Calculated properties

Br₃InLiRb in P2₁/m; r²SCAN+rVV10; heat of formation: -1.44 eV per atom
Cs2UBr6 in Fm-3m; r²SCAN+U; heat of formation: -1.91 eV per atom
PtZn₅ in P6̄2m; r2SCAN meta-GGA; heat of formation: -0.29 eV per atom
InMgS₄Ti in Imma; r2SCAN meta-GGA; heat of formation: -1.29 eV per atom
Cu₂NiRh in P4mm; r2SCAN meta-GGA; heat of formation: 0.04 eV per atom
TiAuZn in P-62m; r2SCAN meta-GGA; heat of formation: -0.39 eV per atom
EuO₈P₂V in C2/m; r²SCAN+U; heat of formation: -2.83 eV per atom
Mn₂RaSb₂ in I4/mmm; r²SCAN+rVV10; heat of formation: -0.71 eV per atom
BaK₂NpTe₄ in P2/m; r²SCAN+rVV10; heat of formation: -1.43 eV per atom
O₃PuRb₂ in C2/m; r2SCAN meta-GGA; heat of formation: -2.48 eV per atom
In₂IrSc in Cmcm; r2SCAN meta-GGA; heat of formation: -0.58 eV per atom
B₆Ni₁₂Tb in R3̄m; r2SCAN meta-GGA; heat of formation: -0.40 eV per atom